HSE06 gives ordered Hf0.5Zr0.5O2 [Cmmm, No. 65] a bulk modulus B0 of 226 GPa.
r²SCAN predicts that PbCu3InS4 [Ama2] has a volumetric mass density of 5.840 g/cm^3, an avg. NN distance rNN of 2.395 angstrom, a cell parameter a of 10.36 angstrom, a b-axis length of 10.59 angstrom, a cell parameter along the c axis of 6.646 angstrom and a mean bond length between the Pb site and its 16 nearest neighbours of 3.407 angstrom.